Calculated properties

formula  system  functional  remark  three-dimensional diffusion barrier [eV]
3C-SiC  diffusion of interstitial Ca, charge state +2  DFT (r2SCAN)  this method missed its lab check  1.53